r²SCAN predicts that ReCoCu2AuGe (P3m1) has a magnetic moment per atom of 0.46 Bohr magnetons per atom.

r²SCAN predicts that Ni3Co3P2S (P-62m, hexagonal) (remark: the magnetic order is undecided) has a magnetic moment per atom of 0.00 Bohr magnetons per atom.

r²SCAN+rVV10 predicts that Sb3S4 (P-3m1) has a magnetic moment per atom of 0.00 Bohr magnetons per atom.

r²SCAN gives Be3Cu2CoFe (I4mm, tetragonal) (remark: the magnetic order is undecided) a magnetic moment per atom of 0.60 Bohr magnetons per atom.

r²SCAN gives InSc3LaN5 (P3, trigonal) a magnetic moment per atom of 0.00 Bohr magnetons per atom.

r²SCAN gives PaLaBa2O6 (Fm-3m, cubic) a magnetic moment per atom of 0.00 Bohr magnetons per atom.

r²SCAN predicts that CaB2H8 (Fddd, orthorhombic) has a magnetic moment per atom of 0.00 Bohr magnetons per atom.

r²SCAN gives AgMgSc (P-62m, hexagonal) a magnetic moment per atom of 0.00 Bohr magnetons per atom.

SCAN gives MoLa2O6 (P-3c1, trigonal) a magnetic moment per atom of 0.00 Bohr magnetons per atom.

r²SCAN+U predicts that CuPbF4 (I4/mcm, tetragonal) has a magnetic moment per atom of 0.00 Bohr magnetons per atom.

r²SCAN+U gives LiMnO2 (I41/a) a magnetic moment per atom of 0.00 Bohr magnetons per atom.

r²SCAN predicts that WC-type vanadium nitride has a magnetic moment per atom of 0.00 Bohr magnetons per atom.

r²SCAN predicts that MoNbSrKO6 (Fddd, orthorhombic) has a magnetic moment per atom of 0.00 Bohr magnetons per atom.

r²SCAN+rVV10 gives arsenic telluride (P63cm, hexagonal) a magnetic moment per atom of 0.00 Bohr magnetons per atom.

r²SCAN gives Ni8Co8Li13H15 (I4/mmm, tetragonal) (remark: the magnetic order is undecided) a magnetic moment per atom of 0.46 Bohr magnetons per atom.

r²SCAN gives FeAlGe2 (P-3m1) (remark: the magnetic order is undecided) a magnetic moment per atom of 0.10 Bohr magnetons per atom.

r²SCAN predicts that Ta (P6/mmm) has a magnetic moment per atom of 0.00 Bohr magnetons per atom.

r²SCAN gives Ba2SiB2F14 (R3, rhombohedral) a magnetic moment per atom of 0.00 Bohr magnetons per atom.

r²SCAN predicts that KNa2Sc2TiSe6 (P31m) (remark: the magnetic order is undecided) has a magnetic moment per atom of 0.08 Bohr magnetons per atom.

r²SCAN predicts that V4Si (P213) has a magnetic moment per atom of 0.00 Bohr magnetons per atom.

r²SCAN+rVV10 predicts that TaInS4 (P2/m, monoclinic) has a magnetic moment per atom of 0.00 Bohr magnetons per atom.

r²SCAN+rVV10 predicts that Ga2Se (P-1) has a magnetic moment per atom of 0.00 Bohr magnetons per atom.

r²SCAN predicts that FeGa2Al (P21/c) has a magnetic moment per atom of 0.00 Bohr magnetons per atom.

r²SCAN predicts that FeCrP (P-62m, hexagonal) has a magnetic moment per atom of 0.00 Bohr magnetons per atom.